We ran r²SCAN on the La2ZnSnO6 (10-14) surface (space group R-3) (terminated by 2 O, with La2ZnSnO2 beneath) and found that its surface energy is 1.09 J/m².

When the BaSi(PO4)2 (100) surface (space group C2/m) (O-terminated, with O beneath) is calculated with r²SCAN, the surface energy is 0.93 J/m².

When the Cs2AgSbCl6 double perovskite (111) surface (space group Fm-3m) (terminated by half a layer of Ag, with CsCl3 beneath) is calculated with r2SCAN+rVV10, the surface energy is 0.27 J/m².

We ran r²SCAN on the (001) surface of Zn2OS (space group I-42d) (ending in half a plane of Zn over OS) and found that its surface energy is 0.99 J/m².

We ran r2SCAN+rVV10 on the (010) surface of MgZnSe2 (space group Cm) (ending in MgZnSe2 over MgZnSe2) and found that its surface energy is 0.58 J/m².

We ran r²SCAN on the Sc3AgAl3Si2 (10-10) surface (space group P-62m) (Sc-terminated, with Si beneath) and found that its surface energy is 1.33 J/m².

When the ordered Mg0.75Cd0.25Se (100) surface (space group P-43m) (terminated by half a layer of Mg, with 2 Se beneath) is calculated with r2SCAN+rVV10, the surface energy is 0.92 J/m².

When the BaTeS3 (011) surface (space group Pnma) (terminated by half a layer of Te, with S beneath) is calculated with r2SCAN+rVV10, the surface energy is 0.43 J/m².

When the (110) surface of B2 ScIr (space group Pm-3m) (ending in ScIr over ScIr) is calculated with r²SCAN, the surface energy is 2.09 J/m².

When the Y10RhAl3 (0001) surface (space group P63/mmc) (terminated by half a layer of Y, with 3 Y beneath) is calculated with r²SCAN, the surface energy is 1.23 J/m².

When the Tb2Rh3Sn5 (010) surface (space group Cmc21) (Rh-terminated, with Sn and Sn beneath) is calculated with r²SCAN, the surface energy is 0.96 J/m².

We ran r²SCAN on the (210) surface of rock-salt MnN (space group Fm-3m) (ending in MnN over MnN) and found that its surface energy is 1.49 J/m².